* trigonal ordered GaTe0.125Se0.875 (P3m1), neutral Se vacancy (site 5 of 7), relative to the pure elements, supercell of 48 atoms: MACE-MPA-0 (machine-learned potential) (remark: doubtful: it includes the strain energy of another functional's geometry) formation enthalpy 2.55 eV
* orthorhombic ordered Sn0.1Si0.4Ge0.5 (Imm2), neutral antisite Si on the Ge sublattice (site 2 of 5), relative to the pure elements, supercell of 30 atoms: DFT-PBEsol formation enthalpy 0.06 eV
* CdZn4O5 (Cm), neutral O vacancy (site 4 of 5), 30-atom cell, from the pure elements: DFT-PBE formation enthalpy 3.74 eV
* trigonal ordered In0.5Ga0.5Se0.75Te0.25 (P3m1), neutral antisite In on the Te sublattice, relative to the pure elements, supercell of 32 atoms: PBE+D3(BJ) (remark: doubtful) formation enthalpy 1.45 eV
* K2WCl6 (Fm-3m), neutral H interstitial, 36-atom cell, from the pure elements: MACE-MPA-0 (machine-learned potential) formation enthalpy 2.34 eV
* geversite (platinum diantimonide), neutral Sb vacancy, 24-atom simulation cell, Pt-rich chemical potentials: DFT-r2SCAN formation enthalpy 1.94 eV
* ScBi2FeO6 (R3), neutral Fe-on-Bi antisite (site 2 of 2), 30-atom cell, from the pure elements: DFT (LDA) (remark: not the ground state; doubtful: it includes the strain energy of another functional's geometry) formation enthalpy 1.27 eV
* trigonal Cd2SnSe3 (P-3m1), neutral Cd vacancy, relative to the pure elements, supercell of 24 atoms: DFT (LDA) (remark: doubtful: it includes the strain energy of another functional's geometry) formation enthalpy 1.28 eV
* WMoSe3Te (P3m1), neutral W vacancy, 24-atom cell, from the pure elements: MACE-MPA-0 (machine-learned potential) (remark: doubtful: it includes the strain energy of another functional's geometry) formation enthalpy 2.72 eV
* triclinic MgCdZn4O6 (P1), neutral F in an interstitial position, relative to the pure elements, supercell of 24 atoms: DFT-PBE formation enthalpy -0.16 eV
* orthorhombic ordered Sc0.6In0.2Al0.2N (Imm2), neutral Sc vacancy (site 3 of 3), relative to the pure elements, supercell of 30 atoms: LAK (remark: doubtful: it includes the strain energy of another functional's geometry) formation enthalpy 9.49 eV
* NaSbTe2 (R-3m), neutral Te vacancy, 28-atom cell, from the pure elements: vdW-DF-C09 (remark: doubtful: it includes the strain energy of another functional's geometry) formation enthalpy 1.97 eV
* monoclinic Al6PAs5 (Cm), neutral As vacancy (site 1 of 5), relative to the pure elements, supercell of 24 atoms: DFT-r2SCAN (remark: doubtful: it includes the strain energy of another functional's geometry) formation enthalpy 4.34 eV
* trigonal ordered Cd0.5Hg0.5Se0.5Te0.5 (P3m1), neutral Hg vacancy, relative to the pure elements, supercell of 36 atoms: DFT-PBE formation enthalpy 1.93 eV
* hexagonal ordered GaTe0.5Se0.5 (P6_3mc), neutral Ga interstitial, relative to the pure elements, supercell of 32 atoms: PET-OMat-S+D3(BJ) (machine-learned potential) formation enthalpy 0.83 eV
* LiSrTiH6 (F-43m), neutral Sr vacancy, 36-atom cell, from the pure elements: revPBE (remark: doubtful: it includes the strain energy of another functional's geometry) formation enthalpy 0.54 eV
* rutile titanium dioxide (P4_2/mnm), neutral Ti vacancy, 24-atom simulation cell, O-rich chemical potentials: DFT-PBEsol (remark: doubtful) formation enthalpy 5.66 eV
* WP2 (Cmc21), neutral P vacancy (5-fold site), 36-atom cell, W-rich: DFT-PBEsol formation enthalpy 2.76 eV
* 2H-copper aluminum oxide (P6_3/mmc), neutral antisite Al on the Cu sublattice, relative to the pure elements, supercell of 32 atoms: PBEsol+D3(BJ) (remark: doubtful: it includes the strain energy of another functional's geometry) formation enthalpy -0.71 eV
* trigonal ordered MoS1.5Se0.5 (P3m1), neutral S vacancy (site 2 of 3), relative to the pure elements, supercell of 24 atoms: PET-OMat-S+D3(BJ) (machine-learned potential) formation enthalpy 3.55 eV
* TiNbB4 (P6/mmm), neutral Ti vacancy, 24-atom cell, from the pure elements: MACE-MPA-0 (machine-learned potential) formation enthalpy 4.65 eV
* monoclinic GeC3Si6 (Cm), neutral Si vacancy (site 6 of 6), relative to the pure elements, supercell of 30 atoms: DFT-PBEsol formation enthalpy 1.30 eV
* monoclinic In4GaAlSb6 (Pm), neutral Sb vacancy (next to 1 Al, 1 Ga and 2 In), relative to the pure elements, supercell of 24 atoms: DFT-PBE formation enthalpy 2.28 eV
* trigonal TiSiC2 (P3m1), neutral antisite Ti on the Si sublattice, relative to the pure elements, supercell of 36 atoms: MACE-MPA-0 (machine-learned potential) formation enthalpy -0.54 eV